DFT results

Al2S3 (R3m); vdW-DF3-opt2; density: 2.57 g/cm³; energy above competing phases: 25 meV/atom; vs lab value: Al2S3 (wurtzite): density 2550 kg/m³
zirconium tantalum silicide (Zr2TaSi) (P4_2/n), (001) face; r2SCAN meta-GGA; work function: 3.83 eV
Sr3Ca2V3O13 (P-1), (001) surface; r2SCAN+U; adsorption energy of H on an anion: 0.27 eV
strontium nickelate (Pnma); the study of doping limits (r2SCAN, against HSE06's band edges); p-type doping limit above the valence-band top: 0.82 eV; n-type doping limit below the conduction-band bottom: -0.35 eV
Ba2CaSi2O5Br4 (P42_12); r2SCAN meta-GGA; energy of formation: -2.84 eV/atom
ordered Sn0.125Si0.875 (Cmcm); r2SCAN+rVV10; energy of formation: 0.07 eV/atom
ruthenium boride (Ru2B) (P6_3/mmc), (10-11) face; r2SCAN meta-GGA; surface energy: 2.90 J/m2
Ca4TiSn3O12 (P-1); HSE06 hybrid DFT; calculated least direct gap: 4.98 eV
MgSi2O5 (Pnna), (011) face; r2SCAN meta-GGA; surface energy: 1.33 J/m2
Nb4Mo10P7S14 (P321); r2SCAN+rVV10; density: 5.45 g/cm³; energy above competing phases: 42 meV/atom; cohesive energy: 5.37 eV/atom
intermetallic Pt4Sn5 (P6_3/mmc), interstitial hydrogen atom; r2SCAN meta-GGA; binding energy of one added H atom: -0.82 eV; volume that one added H atom takes up: 6.9 Å³; change of the cell's net moment with one H atom added: 0.00 μB
intermetallic ScZr7Al6 (P-6m2), (11-20) face; r2SCAN meta-GGA; work function: 4.14 eV
orthorhombic nickel diselenide; r2SCAN meta-GGA; net moment: 0.00 μB/atom
intermetallic PdPtGa2Al (P3m1); r2SCAN meta-GGA; volume: 16.1 Å³/atom
scandium indium oxide (ScIn3O6) (R3), (0001) face; r2SCAN meta-GGA; surface energy: 1.39 J/m2
Nb5V7O30 (Pm); G0W0@r2SCAN; calculated band gap by G0W0: 3.11 eV
Y2ZnTe4 (Pnma); derived from HSE06, and from the study of doping limits (r2SCAN+rVV10, against HSE06's band edges); span between the two doping limits: 1.59 eV
KSbO2 (C2/c); HSE06 hybrid DFT; calculated least direct gap: 2.81 eV; calculated band gap with spin-orbit coupling: 2.81 eV
ordered Ge0.075Si0.925C (Cm), boron-on-carbon substitution; the study of a defect (r2SCAN+rVV10, against HSE06's band edges); defect's formation energy in mid-gap, under the growth that favours it: 1.57 eV
actinium copper oxide (AcCu3O4) (Pm-3n); r2SCAN meta-GGA; largest atomic moment: 0.38 μB; magnetisation: 0.00 T; size of the spin polarisation at Fermi level: 0.00 %; lead of parallel spins over the best other order: -8 meV per magnetic atom
ordered CdSn0.5Ge0.5N2 (I-4); r2SCAN meta-GGA; bulk modulus: 146 GPa
lead hafnium titanium oxide (PbHfTi2O8) (C2/c); r2SCAN+rVV10; volume: 11.2 Å³/atom
cerium bismuth oxide (Ce4Bi2O) (I4/mmm); r2SCAN+rVV10; calculated band gap: 0.00 eV
Sb(BF4)F4 (Cmcm), (001) face; r2SCAN+rVV10; surface energy: 0.14 J/m2